DFT results

compound & space group & case & method & remark & mean outward relaxation of the nearest neighbours around the defect [angstrom] & largest displacement magnitude among host-lattice atoms [angstrom] \\
\hline
CsMnBr$_{3}$ (cesium manganese bromide) & P6$_{3}$/mmc, no. 194 & neutral Mn vacancy, 30-atom simulation cell & r²SCAN & not the ground state & 0.127 & 0.265 \\